Computed values

* RbCd4As3 [R-3m, #166], neutral missing Cd atom (3-fold site), 32-site supercell: DFT-PBEsol mean outward shift of the defect site's first shell of neighbours -0.090 Å, largest shift of a host atom 0.262 Å
* wurtzite BP [P63mc], (11-20) surface, 8.0 Å film: HSE06@PBE electron affinity 4.21 eV
* C3Si [R3m], (11-20) surface, 8.5 Å film: SevenNet-l3i5 (machine-learned potential) surface energy 0.97 J/m2
* K2BiAsSnS6 [P3]: RPBE mean electron mass 0.80 m_e
* B2 NiAl [Pm-3m, #221]: MEAM (force field) longitudinal speed of sound in a polycrystal 6.537 km/s, transverse speed of sound in a polycrystal 3.480 km/s, elastic Debye temperature 507.0 K
* NbTi3O8 [Cmmm, #65], neutral missing Ti atom (site 1 of 2), 24 atoms per supercell, pure elements as reference: PET-MAD-S 1.6 (machine-learned potential) defect formation energy 10.74 eV
* Zn2PBr [P3m1, #156], substitutional As on the P site, 1 of 9 replaced: LDA+U calculated gap between filled and empty levels 0.000 eV
* SnSi3CGe3 [R3m, #160], neutral Si on the C site, 32-site supercell: DFT-r2SCAN density of states within about 0.4 eV of the Fermi level 0.038 states/eV per atom